[r2SCAN shifted to the HSE06 gap] GeNaO5Pa (space group C2/c): principal refractive index at 589 nm (12° from a) = 1.78, n (E ∥ b, λ = 589 nm) = 1.79, index of refraction at 589 nm for light polarized 12° from the c-axis = 1.84
[r2SCAN shifted to the HSE06 gap] Ce2KN3 (space group P6_3/mmc): n_⊥c (λ = 589 nm) = 3.12, c-axis refractive index at 589 nm = 2.67
[r2SCAN+rVV10 shifted to the HSE06 gap] Ba6P3N (space group R-3): n_⊥c (λ = 589 nm) = 3.06, c-axis refractive index at 589 nm = 2.97
[r2SCAN+U+rVV10 shifted to the HSE06 gap] K2LiCoCl6 (space group P-3m1): n_⊥c (λ = 589 nm) = 1.88, c-axis refractive index at 589 nm = 1.87
[r2SCAN+rVV10 shifted to the HSE06 gap] SiAsTe3 (space group R-3): n_⊥c (λ = 589 nm) = 5.19, c-axis refractive index at 589 nm = 5.63
[r2SCAN+rVV10 shifted to the HSE06 gap] SrCa8Sb6 (space group R-3): n_⊥c (λ = 589 nm) = 3.24, c-axis refractive index at 589 nm = 3.38
[r2SCAN+U shifted to the HSE06 gap] K2NaV3F12 (space group R-3): n_⊥c (λ = 589 nm) = 1.49, c-axis refractive index at 589 nm = 1.51
[r2SCAN+rVV10 shifted to the HSE06 gap] BeSeO4·4H2O (space group Cmce): refractive index n_a at 589 nm = 1.53, n (E ∥ b, λ = 589 nm) = 1.53, c-axis refractive index at 589 nm = 1.51 [experiment: BeSeO4(H2O)4 (orthorhombic): refractive index 1.5101 (single crystal, at 486 nm, greatest principal value), refractive index 1.5007 (single crystal, at 589 nm, middle principal value)]
[r2SCAN+U shifted to the HSE06 gap] MnTaO3F (space group P-1): RI (λ = 589 nm, close to the ac-plane normal) = 1.88, refractive index n_a at 589 nm = 1.91, index of refraction at 589 nm for light polarized 6° from the c-axis = 2.03
[r2SCAN+U+rVV10 shifted to the HSE06 gap] RbMnGeBr5 (space group C2/c): refractive index at 589 nm normal to the bc plane = 2.05, n (E ∥ b, λ = 589 nm) = 2.06, c-axis refractive index at 589 nm = 2.22
[r2SCAN+rVV10 shifted to the HSE06 gap] KCrP2SeS6 (space group C2): refractive index n for 589 nm light polarised normal to (001) = 2.29, n (E ∥ b, λ = 589 nm) = 2.51, refractive index n_a at 589 nm = 2.58
[r2SCAN+U shifted to the HSE06 gap] CsMnGa2(PO4)3·2H2O (space group C2/c): n (λ = 589 nm, E nearly ⊥ ab) = 1.61, principal refractive index at 589 nm (4° from a) = 1.63, n (E ∥ b, λ = 589 nm) = 1.64
[r2SCAN shifted to the HSE06 gap] Mg4NaO12V3 (space group I-42d): n_⊥c (λ = 589 nm) = 2.02, c-axis refractive index at 589 nm = 1.95
[r2SCAN+rVV10 shifted to the HSE06 gap] NaMg2(SO3)2(OH)·H2O (space group P-1): refractive index n at 47° from [010] (λ = 589 nm) = 1.57, refractive index n at 44° from [010] (λ = 589 nm) = 1.65, principal refractive index at 589 nm (19° from a) = 1.66
[r2SCAN shifted to the HSE06 gap] HfO12Tl2W3 (space group R-3m): n_⊥c (λ = 589 nm) = 2.33, c-axis refractive index at 589 nm = 2.37
[r2SCAN+rVV10 shifted to the HSE06 gap] Na2RbS4Sb (space group I-42m): n_⊥c (λ = 589 nm) = 2.08, c-axis refractive index at 589 nm = 2.04
[r2SCAN shifted to the HSE06 gap] BaGaTaO5 (space group C2/c): refractive index n_a at 589 nm = 1.97, n (E ∥ b, λ = 589 nm) = 1.98, refractive index n for 589 nm light polarised normal to (001) = 1.99
[r2SCAN+rVV10 shifted to the HSE06 gap] bobierrite (Mg3(PO4)2·8H2O): index of refraction at 589 nm for light polarized 42° from the c-axis = 1.51, n (E ∥ b, λ = 589 nm) = 1.54, principal refractive index at 589 nm (30° from a) = 1.55 [experiment: refractive index 1.52 (bobierrite, at 589 nm)]
[r2SCAN+rVV10 shifted to the HSE06 gap] C26H26F2O2Ti (space group C2): principal refractive index at 589 nm (44° from a) = 1.74, n (E ∥ b, λ = 589 nm) = 1.78, index of refraction at 589 nm for light polarized 45° from the c-axis = 1.90
[r2SCAN+rVV10 shifted to the HSE06 gap] C13H13F3O2 (space group P-1): index of refraction at 589 nm for light polarized 31° from the c-axis = 1.55, principal refractive index at 589 nm (30° from a) = 1.71, RI (λ = 589 nm, close to the ac-plane normal) = 1.77
[r2SCAN+rVV10 shifted to the HSE06 gap] InNbCl6 (space group C2/m): index of refraction at 589 nm for light polarized 31° from the c-axis = 2.41, n (E ∥ b, λ = 589 nm) = 2.45, principal refractive index at 589 nm (48° from a) = 2.64
[r2SCAN+rVV10 shifted to the HSE06 gap] CuIn5S4Se4 (space group P-42m): n_⊥c (λ = 589 nm) = 2.75, c-axis refractive index at 589 nm = 2.85
[r2SCAN+rVV10 shifted to the HSE06 gap] Cs2PoO3 (space group P-3): n_⊥c (λ = 589 nm) = 1.89, c-axis refractive index at 589 nm = 1.80
[r2SCAN+rVV10 shifted to the HSE06 gap] Cd3Cl7Tl (space group C2/m): principal refractive index at 589 nm (25° from a) = 1.97, index of refraction at 589 nm for light polarized 12° from the c-axis = 2.02, n (E ∥ b, λ = 589 nm) = 2.03
[r2SCAN+rVV10 shifted to the HSE06 gap] Br2Cl4Rb2Sn (space group I4/mmm): n_⊥c (λ = 589 nm) = 1.81, c-axis refractive index at 589 nm = 1.86
[r2SCAN+U+rVV10 shifted to the HSE06 gap] (NH4)2FeF5·H2O (space group Pbcn): refractive index n_a at 589 nm = 1.45, n (E ∥ b, λ = 589 nm) = 1.46, c-axis refractive index at 589 nm = 1.49
[r2SCAN+U shifted to the HSE06 gap] NiAsO3 (space group P1): index of refraction at 589 nm for light polarized 38° from the c-axis = 1.97, principal refractive index at 589 nm (43° from a) = 2.00, refractive index n at 29° from [010] (λ = 589 nm) = 2.02
[r2SCAN shifted to the HSE06 gap] Mg2PaNpO8 (space group Cmmm): refractive index n_a at 589 nm = 2.25, n (E ∥ b, λ = 589 nm) = 2.02, c-axis refractive index at 589 nm = 2.34
[r2SCAN+rVV10 shifted to the HSE06 gap] C20H12Cl2N2Pd (space group P-1): index of refraction at 589 nm for light polarized 54° from the c-axis = 1.72, refractive index n at 27° from [010] (λ = 589 nm) = 2.28, index of refraction at 589 nm for light polarized 40° from the c-axis = 2.54
[r2SCAN+rVV10 shifted to the HSE06 gap] CsNpSSe (space group P-3m1): n_⊥c (λ = 589 nm) = 2.84, c-axis refractive index at 589 nm = 2.37
[r2SCAN shifted to the HSE06 gap+SOC] C12H14Cl4N2O2U (space group P-1): index of refraction at 589 nm for light polarized 41° from the c-axis = 1.61, refractive index n at 31° from [010] (λ = 589 nm) = 1.81, principal refractive index at 589 nm (48° from a) = 1.85
[r2SCAN shifted to the HSE06 gap] AgLuSe2 (space group P2_12_12_1): refractive index n_a at 589 nm = 2.92, n (E ∥ b, λ = 589 nm) = 3.03, c-axis refractive index at 589 nm = 2.99